AgInSe2 (silver indium diselenide) (space group P3m1) / PBEsol / DOS within ~0.2 eV of E_F 0.188 states/eV per atom
RuIr (space group Cm), Pt on the Ru site (Pt_Ru) (site 5 of 5), sublattice concentration 1/15 / PBEsol / DOS within ~0.4 eV of E_F 0.954 states/eV per atom
Sn2Ge3S2Se3 (space group Cm), (0 1 0) slab, thickness t = 5.9 Å / HSE06 / calculated minimum vertical band gap 0.928 eV
FeCr2O4 (space group Cmcm), neutral Cr vacancy, 42-atom cell / optB88-vdW (remark: doubtful: the moment doesn't fit the electron count, so bands are partly filled on this k-mesh) / total spin magnetic moment of the cell 3.171 μ_B / maximum site-projected spin moment 3.743 μ_B
Mg3Sc4Al (space group P4/mmm) / vdW-DF2 / DOS within ~0.4 eV of E_F 0.990 states/eV per atom
Ga2MnWO8 (space group Cmmm), (1 0 0) slab, thickness t = 9.5 Å / PBEsol+U (remark: doubtful: it includes the strain energy of another functional's geometry) / surface energy σ 1.76 J/m^2
MoSi2-type Au2Al / HISS / DOS within ~0.2 eV of E_F 0.200 states/eV per atom / average electron speed at the Fermi level 13.81 10⁵ m/s
MgIrO4 (space group P2_1/c), (0 0 1) slab, thickness t = 5.0 Å / PBEsol / surface energy σ 1.29 J/m^2